Computed values

crystal; space group; system; theory; remark; result; experimental value
Al3W6NbTa2; Immm, no. 71; -; OFR2; -; theoretical electronic band gap 0.00 eV; -
RuCd6; Fm-3m; -; DFT-HSE06; -; volume 20.8 Å3/atom; -
KCuSe; P63/mmc; (11-20) surface, 8.2 Å film; DFT-HSE06; -; IP 4.54 eV; -
ReTl2Cl2Br4; C2/m, no. 12; (110) surface plane, slab thickness = 5.7 Å; PBEsol+SOC; not the ground state; E_vac − E_CBM 4.99 eV; -
Sn3ZnRh4Sr2; P-4m2, no. 115; -; PBEsol+DMFT; -; "maximum long-time d-shell magnetic moment in the paramagnetic phase 0.042 μ_B; largest equal-time local magnetic moment of any d shell 1.131 μ_B"; -
Hf2TiSe2Te4; C2/m; sheet, 1 layer; DFT (LDA); -; near-Fermi-level density of states (DOS, window half-width ≈ 0.2 eV) 0.287 states/eV per atom; -
CuAu5; P-62m, no. 189; (10-10) surface plane, slab thickness = 4.2 Å; HSEsol; -; theoretical electronic band gap 0.00 eV; -
CoSrGe2O6; C2/c, no. 15; (001) surface plane, slab thickness = 7.9 Å; DFT-HSE06; -; IP 6.61 eV; -
AlZnAsS; R3m, no. 160; -; PET-OMAD-S+D3(BJ) (machine-learned potential); -; E_f -0.61 eV/atom; -
PtLi2H6; Fm-3m, no. 225; -; DFT-r2SCAN; -; volume 8.3 Å3/atom; -
Ir2RhAl8; Immm; (001) surface, 17.1 Å film; r²SCAN+SOC; doubtful: it includes the strain energy of another functional's geometry; surface formation energy 1.83 J/m²; -
Mo2VC2; R-3m, no. 166; -; DFT-PBEsol; -; bulk modulus B0 300 GPa; -
MoV2Nb; P4/mmm, no. 123; (110) surface plane, slab thickness = 4.3 Å; DFT-HSE06; doubtful: it includes the strain energy of another functional's geometry; surface formation energy 2.68 J/m²; -
Pb4SrSe5; Immm, no. 71; -; GLLB-SC; -; harmonic average of the effective mass of holes over crystal directions 0.241 m₀; -
L12 NbRu3; Pm-3m; Cd substituting for Nb, 1 in 8; DFT-r2SCAN; -; near-Fermi-level density of states (DOS, window half-width ≈ 0.4 eV) 1.112 states/eV per atom; -
Fe; Fm-3m, no. 225; (111) surface plane, slab thickness = 5.9 Å; optB86b-vdW+SOC; doubtful; magnetization M 0.72 Bohr magnetons per atom; -
Zr2TiN; P63/mmc; (11-20) surface, 7.9 Å film; r²SCAN+D3(BJ)-ATM+SOC; -; work function φ 3.07 eV; -
AlCu2Mn Heusler alloy; -; -; DFT-PBEsol; -; "lattice constant a 5.843 angstrom; ρ_calc 6.959 g/cc; nearest-neighbor distance averaged over all atoms 2.530 angstrom; minimum interatomic distance 2.530 angstrom"; a = 5.937 Å (L2_1 Heusler), density 6.55 g/cm³ (bcc, 298 K)
Co4YBaP4; P4/mmm, no. 123; (101) surface plane, slab thickness = 14.1 Å; DFT-r2SCAN; -; surface formation energy 1.19 J/m²; -
SrTaF7; P21/m; Cl substituting for F (site 3 of 5), 1 in 28; DFT-HSE06; -; "theoretical largest spacing between adjacent energy levels near the Fermi level 6.031 eV; theoretical HOMO-LUMO energy gap ΔEHL 6.031 eV"; -
Sn6AsTe3S2; C2/m, no. 12; Sn-site Bi (Bi_Sn) (site 1 of 2), 1/18 substitution; DFT-r2SCAN; -; near-Fermi-level density of states (DOS, window half-width ≈ 0.4 eV) 0.240 states/eV per atom; -
In2CoSc3; P4/mmm, no. 123; neutral In vacancy defect (Vac_In), 24 atoms per supercell; DFT-r2SCAN; -; "average outward breathing displacement of the defect's nearest neighbours -0.058 angstrom; max. displacement of host atoms 0.156 angstrom"; -
Bi2SbGaTe6; Pm, no. 6; two-dimensional crystal, number of layers: 2; r²SCAN+rVV10; -; E_vac − E_CBM 4.95 eV; -
PtRbO6I; P312, no. 149; neutral Pt interstitial (Pt_i), 27 atoms per supercell; DFT-HSE06; -; max. displacement of host atoms 0.480 angstrom; -